Calculated properties

Within PBEsol on HSE06 geometries, the vacancy-Al pair (Vac_Zn–Al_Zn) in zinc(II) oxide (charge 0, spin 1/2, about C1 symmetry, nucleus: Zn with 4 O at 1.94 to 2.00 Å, 2.0 Å from the atom with the most spin) is found to have a ⁶⁷Zn electric quadrupole coupling e²qQ/h of 12.6 MHz and an integrated spin magnetization in the atom's Voronoi volume of 0.013 electrons.

Within PBEsol on HSE06 geometries, Ag on Ga's site in InGaZnO4 [P2/m] (Ga and Zn ordered in rows, charge -1, spin 1/2, about Cs symmetry, nucleus: Zn with 5 O at 2.00 to 2.13 Å, 3.12 Å from the atom with the most spin, mean of 2 alike) is found to have a ⁶⁷Zn electric quadrupole coupling e²qQ/h of -10.7 MHz and an integrated spin magnetization in the atom's Voronoi volume of 0.000 electrons.